Computed values

Within HISS, a Si dangling bond (backed by three O) with added F near the interface of nitrided SiO2 on Si(001) (at a depth of 5.9 Å in amorphous SiO<sub>2</sub> from interface 1) (remark: one site in one model; the site was built around H, so may be tight; a lower structure may be missing; not checked against measurements) is found to have a passivation reaction energy (negative if exothermic) exchanging atoms with F2 molecules (Fermi level at mid-gap of Si) of -6.18 eV and a passivation reaction energy (negative if exothermic) from HF, releasing 1/2 H2 (Fermi level at mid-gap of Si) of -3.14 eV.

Within HISS, missing O atom with 2 F atoms added, near the boundary of amorphous SiO<sub>2</sub> on amorphous InGaZnO<sub>4</sub> (at a depth of 6.4 Å in amorphous InGaZnO<sub>4</sub> from interface 1) (remark: one site in one model; a nearby site is lower; a lower state of another sort isn't counted; a lower structure may be missing; not checked against measurements) is found to have a passivation reaction energy (negative if exothermic) exchanging atoms with F2 molecules (Fermi level at mid-gap of amorphous InGaZnO4) of -5.59 eV and a passivation reaction energy (negative if exothermic) from 2 HF, releasing H2 (Fermi level at mid-gap of amorphous InGaZnO4) of 0.49 eV.